Simulation summary

Crystal, Space group, Case, Functional, Remark, Result
LuYTi2O6, P4/mmm, -, DFT-PBEsol, doubtful: it includes the strain energy of another functional's geometry, ΔH_f -3.13 eV/atom
PtSnS₄, Imma, +4.5% [100]/[010] shear strain, DFT-PBE, doubtful, average electron effective mass 0.46 mₑ